formula; symmetry; case; functional; remark; result
Si (elemental silicon); -; Sn–Li defect pair (Sn(Si)–Liᵢ); DFT-HSE06; -; net spin moment (charge +1) 0 μB
4H-carborundum; -; Al–Be defect pair (Al(Si)–Be(Si)); DFT-HSE06; another spin is within 0.1 eV; "net spin moment (charge 0) 1 μB; net spin moment (charge -1) 2 μB"
HfZrO₄ (hafnium zirconate); No. 7; La–H defect pair (La(Zr)–Hᵢ), an ordered alloy; DFT-HSE06; -; "net spin moment (charge +1) 1 μB; net spin moment (charge 0) 0 μB; net spin moment (charge -2) 0 μB"
2H-WS2; P63/mmc; Ta on W's site next to a vacancy of W; DFT-HSE06; -; "net spin moment (charge -1) 0 μB; net spin moment (charge -2) 1 μB"
monoclinic hafnium(IV) oxide; -; Ca–Mg defect pair (Ca(Hf)–Mg(Hf)); DFT-HSE06; the host may rearrange around Ca_Hf–Mg_Hf(-2); net spin moment (charge -2) 0 μB
diamond-cubic Ge; Fd-3m; Sn on Ge's site next to interstitial O; DFT-HSE06; -; net spin moment (charge 0) 0 μB
bixbyite In2O3; Ia-3; Si on In's site next to a vacancy of In; DFT-HSE06; the host may rearrange around Si_In–v_In(+1); net spin moment (charge +1) 1 μB
monoclinic zirconium(IV) oxide; -; Ca–Hf defect pair (Ca(Zr)–Hf(Zr)); DFT-HSE06; -; net spin moment (charge -2) 0 μB
cubic BAs; F-43m; As on B's site next to As on B's site; DFT-HSE06; -; "net spin moment (charge +3) 1 μB; net spin moment (charge +1) 1 μB; net spin moment (charge 0) 0 μB"
CdTe (cadmium(II) telluride); -; Ag–vacancy defect pair (Ag(Cd)–V(Cd)); DFT-HSE06; "Ag_Cd–v_Cd(-3) is lower with its parts further apart; Ag_Cd–v_Cd can rearrange into a lower defect"; net spin moment (charge -3) 0 μB
α-quartz silicon(IV) oxide; No. 154; As–O defect pair (As(Si)–Oᵢ); DFT-HSE06; -; "net spin moment (charge +1) 0 μB; net spin moment (charge 0) 1 μB; net spin moment (charge -1) 0 μB"
monoclinic gallium sesquioxide; -; Li–N defect pair (Li(Ga)–N(O)); DFT-HSE06; -; "net spin moment (charge +3) 0 μB; net spin moment (charge +2) 1 μB; net spin moment (charge +1) 2 μB; net spin moment (charge 0) 1 μB; net spin moment (charge -2) 1 μB; net spin moment (charge -3) 0 μB"
zinc-blende SiGe; No. 216; vacancy–H defect pair (V(Ge)–Hᵢ), an ordered alloy; DFT-HSE06; v_Ge–H_i(-2) can rearrange into a lower defect; net spin moment (charge -2) 1 μB
c-boron nitride; -; Be–vacancy defect pair (Be(B)–V(B)); DFT-HSE06; "Be_B–v_B(-4) may not be converged; Be_B–v_B can rearrange into a lower defect"; net spin moment (charge -4) 0 μB
alpha-aluminum(III) oxide; -; Ga–N defect pair (Ga(Al)–N(O)); DFT-HSE06; another spin is within 0.1 eV; net spin moment (charge +1) 0 μB
C; Fd-3m; Be on C's site next to P on C's site; DFT-HSE06; -; "net spin moment (charge +1) 0 μB; net spin moment (charge 0) 1 μB; net spin moment (charge -1) 0 μB"